DFT results

## wurtzite magnesium telluride(11-20) slab, 13.7 Å thick film
PBE0@PBE results
computed bandgap energy: 4.08 eV
experimental value: bulk MgTe (β, wurtzite, P63mc): band gap = 3.49 eV (direct)

## beta-strontium disilicide
PBE results
density of states within about 0.2 eV of the Fermi energy: 0.310 states/eV per atom

## titanium monosilicide (Cmmm)
PBE results
density of states within about 0.4 eV of the Fermi energy: 0.603 states/eV per atom

## Co4 Nb1 Ti1 (F-43m)
PBEsol results
unit cell dimension a: 6.598 angstrom

## Al8 Co1 Cu2 Rh1 (P422)
r2SCAN results
remark: doubtful: it includes the strain energy of another functional's geometry
ΔE_mix vs. I422 RhCuAl₄ and I422 CoCuAl₄: -1.277 meV atom⁻¹

## Br1 Cl1 H8 I2 Li4 O4 (Pm)
PBEsol results
Br–neighbour distance averaged over the 2 closest atoms: 2.297 angstrom
I–neighbour distance averaged over the 2 closest atoms: 2.477 angstrom

## Hf3 S1 Se4 Te1 (P3m1), point defect Br_Te, substitution level 1/4
PBE+D3(BJ) results
remark: doubtful
density of states within about 0.4 eV of the Fermi energy: 0.168 states/eV per atom

## fluorite-type platinum dialuminide (Fm-3m), neutral point defect V_Pt, 24-atom cell, Al-rich growth conditions
PBEsol results
remark: doubtful
formation enthalpy: 1.14 eV

## yttrium oxytelluride(100) slab (I4/mmm), 7.8 Å thick film
HSE06 results
computed E_g^dir: 1.387 eV

## Pt1 Si1 Sr1 (P2₁3)
SCAN results
density of states within about 0.4 eV of the Fermi energy: 0.232 states/eV per atom

## Mo3 N4 Ta3(110) slab (P4mm), 4.3 Å thick film
r2SCAN+rVV10 results
remark: doubtful: it includes the strain energy of another functional's geometry
specific surface energy: 2.52 J m-2

## Mo1 Se4 Ta1 (Cm), two-dimensional crystal, 2-layer slab
PBE+D3(BJ) results
E_vac − E_F: 5.44 eV

## C1 O2 Si2 (I-4m2)
PBE+D3(BJ) results
atomic volume: 10.7 Å^3/atom

## Ge11 Si1 (P3m1), neutral point defect V_Ge (site 6 of 11), 48-atom cell, Si-rich growth conditions
PET-OMat-S (machine-learned potential) results
formation enthalpy: 3.14 eV

## InGa3Te2S2 (P3m1)
r2SCAN+D3(BJ) results
unit cell dimension a: 3.909 angstrom
lattice parameter c: 16.44 angstrom

## Au1 I1 P1 Te1 (Pmc2₁)
PBE results
ΔH_f: -0.01 eV per atom

## BeZn2SSe2 (P3m1), (11-20) surface, 9.5 Å film
PBEsol+D3(BJ) results
electron affinity χ: 3.46 eV

## Ge1 Si3(001) slab (P2/m), 20.1 Å film with H-terminated surfaces
PBE results
electron affinity χ: 3.59 eV

## Al3N2P (P3m1)
PBE results
unit cell dimension a: 3.324 angstrom
lattice parameter c: 8.448 angstrom

## As2 Ga1 In2 P1(11-20) slab (P3m1), 8.4 Å thick film
r2SCAN results
ionization potential (IP): 5.29 eV

## Ag1 Cl6 Cs2 Ga1(11-20) slab (P-3m1), 14.8 Å thick film
PBE+D3(BJ) results
electron affinity χ: 3.34 eV

## Ba1 O5 Sr4(010) slab (Immm), 7.8 Å thick film
PBE results
remark: doubtful: it includes the strain energy of another functional's geometry
specific surface energy: 0.43 J m-2

## Al2 Mg1 O6 Si1 (P-3m1), point defect Ga_Mg, substitution level 1/4
MACE-MPA-0+D3(BJ) (machine-learned potential) results
substitutional energy: 1.43 eV

## Ni1 Si1 V1 (F-43m)
MACE-MPA-0 (machine-learned potential) results
remark: without LO-TO splitting
highest optical phonon frequency at Γ: 309 cm⁻¹

## Nb1 S1 Se1 Ta1 Te2, two-dimensional crystal
PBE+rVV10L results
remark: doubtful: it includes the strain energy of another functional's geometry
ΔH_f: -0.62 eV per atom

## Mo1 O8 Pb2 W1 (I-4)
r2SCAN results
remark: doubtful: it includes the strain energy of another functional's geometry
ΔH_f: -2.07 eV per atom

## Ag1 Zr3 (Pm-3m)
r2SCAN results
unit cell dimension a: 4.399 angstrom

## AgNiAl (I4mm), (110) surface, 10.6 Å film
r2SCAN results
density of states within about 0.2 eV of the Fermi energy: 0.507 states/eV per atom

## beta-Ga2O3 (C2/m), (100) surface, 12.1 Å film
PBE0@PBE results
computed bandgap energy: 4.42 eV
experimental value: bulk Ga2O3 (β, C2/m): optical gap = 4.7 eV (single crystal, (100) face, UV transmission)

## molybdenum ditelluride, two-dimensional crystal
PBEsol results
electron affinity χ: 3.75 eV

## La3In (Fm-3m)
PBE results
D_calc: 6.696 g/cc
mean NN distance: 3.498 angstrom
unit cell dimension a: 8.079 angstrom
La–neighbour distance averaged over the 8 closest atoms: 3.498 angstrom

## GaAl2P3 (P3m1)
PBE results
computed width of the largest electronic gap close to E_F: 1.570 eV
computed gap between the highest occupied and lowest unoccupied levels: 1.570 eV